Computed values

According to DFT (r2SCAN), Sc2O2Te in #139 has a mass per unit volume of 5.076 g/cc, an average nearest-neighbor distance of 2.339 Å, a lattice constant a of 3.721 Å, a c-axis lattice parameter of 11.79 Å and a mean distance d_avg of the 4 nearest atoms from the Sc site of 2.102 Å. At the DFT (PBE) level, NbRuB in P-62m shows a mass per unit volume of 9.188 g/cc, an average nearest-neighbor distance of 2.363 Å, a lattice constant a of 6.304 Å, a c-axis lattice parameter of 3.226 Å and a mean distance d_avg of the 12 nearest atoms from the Ru site of 2.599 Å.